crystal  system  functional  remark  result
a bilayer of GaSe-type In2SSe (S-In-In-Se from the bottom) in AbbA CbbC stacking  sites lettered from the bottom, anions in capitals  optB86b-vdW  not checked against measurements; sensitive to the choice of valence shells  energy relative to AbbA BaaB stacking -5.46 meV per unit cell; interlayer spacing between the facing atomic planes 2.930 Å
a bilayer of GaSe-type Ga2SeTe (Te-Ga-Ga-Se from the bottom) on GaSe-type Ga2SeTe (Se-Ga-Ga-Te from the bottom) in AbbA CbbC stacking  sites lettered from the bottom, anions in capitals  DFT (LDA)  not checked against measurements  energy relative to AbbA BaaB stacking 14.36 meV per unit cell; interlayer spacing between the facing atomic planes 3.369 Å; interlayer shear mode of rigid layers 13.0 cm-1; interlayer breathing mode of rigid layers 21.8 cm-1